First-principles data

crystal	space group	case	theory	remark	result
β-Si3N4(0001) covered with NH2 (6.0 nm⁻²) and NH (6.0 nm⁻²)	-	band of the symmetric N-H stretch of weakly hydrogen-bonded NH2 bonded to Hf and Si (2 modes per cell) at the reacting site after the step N-H* + N-Hf(NH2)3* → (N)2Hf(NH2)2* + NH3 (earlier: HfCl4 binds at N-H and loses Cl as HCl, then NH3 replaces the grafted group's Cl with NH2, releasing HCl (three times)), 1.5 nm² cell	rev-vdW-DF2	such values missed their lab check in r2SCAN+rVV10; the product may have lower forms	harmonic wavenumber (intensity-weighted mean) 3314 cm-1
amorphous InGaZnO4 surface with 6.9 OH groups per nm²	-	band of the twist of SiH2 bonded to two O (one mode per cell) at the reacting site after the step O-SiH2(NHtBu)* + H2O → O-SiH2(OH)* + tBuNH2 (earlier: SiH2(NHtBu)2 binds at O-H and loses NHtBu as tBuNH2), 1.2 nm² cell	r2SCAN+rVV10	such values missed their lab check in r2SCAN+rVV10; one small patch, and a learned potential made the glass; the product may have lower forms	harmonic wavenumber 780 cm-1; harmonic wavenumber with D in place of H 586 cm-1
HfZrO4	Pc	complex formed by a substitutional N impurity at the O site and a substitutional W impurity at the Hf site (N_O–W_Hf), polar orthorhombic phase, Hf and Zr in alternate (001) planes, charge +3, at a 3-fold site of O, C1 symmetry, local vibrational mode: the highest of 2, mainly a stretch of W-N	RPBE at r2SCAN's lattice	its lab check passed, but had no case like this; the structure may be metastable in r2SCAN	harmonic wavenumber 894 cm-1
hydroxylated α-cristobalite SiO2(101) (single silanols, 4.9 OH/nm²)	-	band of the Si-O stretch of OH bonded to Hf and Si (one mode per cell) at the reacting site before the step O-HfCl3* + H2 → O-HfHCl2* + HCl (earlier: HfCl4 binds at O-H and loses Cl as HCl), 1.6 nm² cell	rev-vdW-DF2	such values missed their lab check in r2SCAN+rVV10; less sure, as it couples to atoms that were held	harmonic wavenumber 799 cm-1
hydroxylated h-La2O3(0001) (10.0 OH nm⁻²)	-	band of the rock of CH3 bonded to Si (mixed with the antisymmetric Si-C stretch of CH3 bonded to Si; the lower in wavenumber of 2 such; 2 modes per cell) at the reacting site after the step O-H* + SiMe3(NMe2) → O-SiMe3* + HNMe2, 1.2 nm² cell	GGA-PBEsol	such values missed their lab check in r2SCAN+rVV10; one of several forms of this termination; the product may have lower forms	harmonic wavenumber (intensity-weighted mean) 720 cm-1
monoclinic ZrO2	-	complex formed by a substitutional Ge impurity at the Zr site and a substitutional Si impurity at the Zr site (Ge_Zr–Si_Zr), charge -2, C1 symmetry, local vibrational mode: the 2nd highest of 3	RPBE at r2SCAN's lattice	its lab check passed, but had no case like this; the structure may be metastable in r2SCAN	harmonic wavenumber 876 cm-1
hydroxylated α-Al2O3(0001), with 15.3 bridging OH per nm²	-	gain peak (mostly the O-H stretch of hydrogen-bonded OH bonded to two Al and Ti) in the infrared difference spectrum (after less before, reacting groups only, field normal to the surface, 20 cm-1 line width) of the step O-SiMe3* + TiCl4 → O-TiCl3* + SiMe3Cl (earlier: SiMe3(NMe2) binds at O-H and loses NMe2 as HNMe2), 1.4 nm² cell	r2SCAN+rVV10	such values missed their lab check in r2SCAN+rVV10; the product may have lower forms	harmonic wavenumber 3427 cm-1
pristine Mo(110)	-	band of the umbrella of CH3 bonded to C (mixed with the C-C stretch of CH2 bonded to C and Ru; scissor of CH2 bonded to C and Ru; the lower in wavenumber of 2 such; one mode per cell) at the reacting site after the step Ru(dmbd)(CO)3 → Ru(dmbd)(CO)2* + CO* (dmbd = 2,3-dimethylbutadiene), 1.1 nm² cell	GGA-PBEsol	such values missed their lab check in r2SCAN+rVV10; the product may have lower forms	harmonic wavenumber 1304 cm-1